DFT results

Q: What does r²SCAN give for a zinc-for-lanthanum substitution (Zn_La) in hexagonal La2O3 (charge -1) (remark: such values missed their lab check, which had only other elements)?
A: The initial-state La 3d BE shift vs. the perfect crystal (avg. of 3 atoms, 3.3 Å from defect center) is -0.13 eV and the initial-state La 3d BE shift vs. the perfect crystal (avg. of 5 atoms, 3.9 Å from defect center) is -0.03 eV.